## interstitial O in a heterostructure of amorphous HfO₂ between TiN(001) electrodes, z = 9.0 Å from the electrode's outer plane, interface 1, within a-HfO₂, 8.6×10¹³ cm⁻²
DFT (r2SCAN) results
remark: one site in one model
charge state adopted at the electrode's Fermi energy: -2 e
ΔN_Bader of the electrode due to the defect (positive for electrons gained): -0.91
Bader partial charge of O: -1.31 e
distance from the O atom to its nearest bonded neighbour, Hf: 2.01 Å